Calculated properties

formula & case & method & remark & result \\
\hline
α-cristobalite SiO2 (101) with silanol number α_OH = 4.9 nm⁻² (single silanols) & C atom (in C9H23HfN2O; bonded to H, O and 2 C) of the adsorbed product of the step O-Hf(NEtMe)3* + iPrOH → O-Hf(NEtMe)2(OiPr)* + HNEtMe (earlier: Hf(NEtMe)4 binds at O-H and loses NEtMe as HNEtMe), adsorbed at a surface density of 0.61 × 10¹⁴ per cm² & r2SCAN ΔSCF on r2SCAN+rVV10 geometries & not checked against measurements; the product may have lower forms & core-level C 1s binding-energy shift (relative to C bonded to H, O and 2 C in gaseous iPrOH) -0.51 eV; initial-state part of the C 1s shift (relative to C bonded to H, O and 2 C in gaseous iPrOH) 0.51 eV; final-state (screening) part of the C 1s shift (relative to C bonded to H, O and 2 C in gaseous iPrOH) -1.02 eV \\
uncovered (0001) face of ruthenium & C atom (in C2H6ClSi; bonded to 3 H and Si, and to Ru of the surface) of reacted SiMe2Cl2 (split into C2H6ClSi (on Ru) and Cl (on Ru)), adsorbed at a surface density of 0.99 × 10¹⁴ per cm² & r2SCAN ΔSCF on r2SCAN+rVV10 geometries & not checked against measurements; other products may be lower & core-level C 1s binding-energy shift (relative to C bonded to 3 H and Si in gaseous SiMe2Cl2, after adding the adsorbate-free surface's work function) -1.78 eV; initial-state part of the C 1s shift (relative to C bonded to 3 H and Si in gaseous SiMe2Cl2, after adding the adsorbate-free surface's work function) 1.02 eV; final-state (screening) part of the C 1s shift (relative to C bonded to 3 H and Si in gaseous SiMe2Cl2, after adding the adsorbate-free surface's work function) -2.80 eV \\